With CHGNet 0.3.0 (machine-learned potential), we obtain for rhombohedral O2PbV (#166) (uniaxial [1-100] strain of +3%) a lowest optical phonon at the zone centre (negative if imaginary) of -42.05 cm⁻¹.
Calculations on Ba3V2O8 (R-3m) (at 8 GPa) with r²SCAN yield a lowest optical phonon at the zone centre (negative if imaginary) of 55.37 cm⁻¹, a mean electronic relative permittivity of 3.874, a long-wavelength refractive index (mean over directions) of 1.968 and a birefringence (extraordinary less ordinary index) of 0.014.
Calculations on orthorhombic CuRuY (#74) with GGA-PBEsol yield a lowest optical phonon at the zone centre (negative if imaginary) of 120.2 cm⁻¹.
Calculations on monoclinic C2F6S (#11) with PET-MAD-S 1.6+D3(BJ) (machine-learned potential) yield a lowest optical phonon at the zone centre (negative if imaginary) of 25.75 cm⁻¹.
With SOGGA, we obtain for AgHg2GaSe4 (I-42m) a lowest optical phonon at the zone centre (negative if imaginary) of 19.85 cm⁻¹.
Calculations on tetragonal ordered Ga0.2Al0.8P (#82) (-1.6% isotropic strain within the (001) plane) with GGA-PBEsol yield a lowest optical phonon at the zone centre (negative if imaginary) of 131.0 cm⁻¹, a mean lattice thermal conductivity at 300 K of 36.53 W/(m K), a lattice thermal conductivity across the c axis at 300 K of 36.54 W/(m K), a lattice thermal conductivity along the c axis at 300 K of 36.50 W/(m K) and a mean lattice thermal conductivity at 300 K with a single isotope of each element of 37.20 W/(m K).
Calculations on tetragonal Cl4Cu2Zn (#111) with GGA-PBEsol yield a lowest optical phonon at the zone centre (negative if imaginary) of 49.41 cm⁻¹, a mean electronic relative permittivity of 4.156 and a long-wavelength refractive index (mean over directions) of 2.039.
Calculations on cubic Bi2Ir (#225) with LDA yield a lowest optical phonon at the zone centre (negative if imaginary) of 118.7 cm⁻¹.